1. O vacancy with 2 N in place of 2 O beside it near the interface of Al2O3 on Al0.25Ga0.75N(0001), 0.8 Å into amorphous Al$_{2}$O$_{3}$ from interface 1 (Ga face, (0001), of Al$_{0.25}$Ga$_{0.75}$N): TASK (remark: one site in one model; the same calculation in HSE06 missed its lab check) E$_{t}$ − E$_{v}$ (0/-2), Al$_{0.25}$Ga$_{0.75}$N 3.13 eV
2. a Ga vacancy near the interface of Si3N4 on the polar faces of Al0.25Ga0.75N, 0.7 Å into the Al0.25Ga0.75N from interface 1, the metal face, (0001), of Al0.25Ga0.75N against Si3N4, at a site bonded to 4 N: HISS (remark: one site in one model; the same calculation in HSE06 missed its lab check) E$_{t}$ − E$_{v}$ (-1/-2), Al$_{0.25}$Ga$_{0.75}$N 2.82 eV, E$_{t}$ − E$_{v}$ (-2/-3), Al$_{0.25}$Ga$_{0.75}$N 3.36 eV
3. Al vacancy near the interface of SiO$_{2}$ on polar Al$_{0.25}$Ga$_{0.75}$N surfaces, 3.9-Å depth in Al$_{0.25}$Ga$_{0.75}$N relative to interface 2, (000-1) (N-polar) Al$_{0.25}$Ga$_{0.75}$N face adjoining SiO$_{2}$, bonded to 4 N atoms: TASK (remark: one site in one model; the defect moves or rebonds away from this site; not converged with the cell's size; the same calculation in HSE06 missed its lab check) E$_{t}$ − E$_{v}$ (+3/0), Al$_{0.25}$Ga$_{0.75}$N 0.32 eV